Calculated properties

Within LAK on r2SCAN geometries, an O atom (bonded to 1 In and 2 Ga; 3.58 Å from the defect) at interstitial H (charge +1; as a hydroxyl; nearest metals Zn at 2.4 Å, Ga at 2.5 Å, Ga at 2.5 Å, In at 2.6 Å and In at 3.0 Å) in low-density a-InGaZnO₄ model with ρ = 5.53 g·cm⁻³ (remark: such values missed their lab check; a learned potential made the glass) is found to have a ¹⁷O quadrupolar coupling constant C_Q of 5.22 MHz.